Computed values

Formula  Symmetry  Method  Compression modulus [GPa]
orthorhombic Au2Ag2Pd4Pt  #71  EAM (force field)  165